Computed values

According to HISS, a neutral tin-on-manganese antisite defect (site 1 of 2) in MgMn2SnO6 [R3] (cell size N_atoms = 40) has a theoretical energy gap between occupied and unoccupied states of 1.677 eV, a net spin magnetic moment per cell of 29 Bohr magnetons and a max. atomic spin moment m_s of 4.308 Bohr magnetons.

According to PBEsol+SOC, an iron dopant on a manganese site in a sheet of manganese disulfide (x_Fe = 25%) (remark: doubtful: the moment doesn't fit the electron count, so bands are partly filled on this k-mesh) has a theoretical energy gap between occupied and unoccupied states of 0.000 eV.

At the revTPSS level, a tungsten dopant on a selenium site in β-indium monoselenide (1 of 16 replaced) shows a theoretical energy gap between occupied and unoccupied states of 0.000 eV.

According to DFT (PBEsol), a neutral Sr vacancy (5-fold site) in Sr5Sn3 [Fmmm] (32-atom cell) (remark: doubtful: the moment doesn't fit the electron count, so bands are partly filled on this k-mesh) has a theoretical energy gap between occupied and unoccupied states of 0.000 eV.

According to r²SCAN0, a neutral N vacancy in AcZn2VN4 [I-42m] (32-atom cell) has a theoretical energy gap between occupied and unoccupied states of 2.070 eV, a net spin magnetic moment per cell of 1 Bohr magnetons and a max. atomic spin moment m_s of 0.725 Bohr magnetons.

At the DD-r²SCANH level, a selenium dopant on a bromine site (3-fold site) in KBr2Cl [Cm] (1 of 16 replaced) shows a theoretical energy gap between occupied and unoccupied states of 3.162 eV, a net spin magnetic moment per cell of 1 Bohr magnetons and a max. atomic spin moment m_s of 0.499 Bohr magnetons.

According to DD-r²SCANH, V substituting for Zr in ZrBr2I2 [P-1] (1 in 6) has a theoretical energy gap between occupied and unoccupied states of 2.148 eV, a net spin magnetic moment per cell of 1 Bohr magnetons and a max. atomic spin moment m_s of 1.266 Bohr magnetons.

According to DFT (LDA), Ge substituting for Sb (site 5 of 5) in In7P2Sb5 [P1] (1 in 10) has a theoretical energy gap between occupied and unoccupied states of 0.000 eV.